First-principles data

Compound, Symmetry, Functional, net spin moment [Bohr magnetons per atom]
Zr6Co8Ni8Ga7, "Fm-3m, #225", DFT-PBE, 0.0